Computed values

| compound | space group | system | theory | result |
|---|---|---|---|---|
| Ge2BiSb3Se8 | Pm | - | r2SCAN+rVV10 | mean atomic volume 26.4 Å³ per atom |
| antifluorite CoLi6O4 | - | point defect Na_Li (site 2 of 2), on 1 of 24 sublattice sites | Hartree-Fock | total spin moment per cell 12 Bohr magnetons; max. atomic spin moment ms 2.780 Bohr magnetons |